When the (110) face of cubic BiAgMg in F-43m (21.1 Å thick layer) is calculated with r²SCAN+SOC (remark: doubtful), the vacuum work function is 4.04 eV. We ran r²SCAN+rVV10 on the neutral point defect H_i in triclinic CoLiSO4F in P-1 (vs. pure elements, 32 atoms/cell) (remark: doubtful: it includes the strain energy of another functional's geometry) and found that its formation energy is 1.30 eV. We ran DFT (LDA) on a (110) thin film of FeLiCs2Cl6 (approximately 14 Å thick, with Br on the outermost Cl sites) (remark: doubtful) and found that its vacuum work function is 5.74 eV. When TiTaWAl in P4mm is calculated with DFT-PBEsol, the Θ_D (elastic) is 350.8 K.